Calculated properties

DFT (PBEsol) gives LaCmCl6 (space group P-6) a cell length a of 7.371 Å, a c lattice constant of 4.222 Å, a D$_{calc}$ of 5.004 g/cm^3, an average nearest-neighbor distance of 2.865 Å and a Cl–neighbour distance averaged over the 3 closest atoms of 2.884 Å.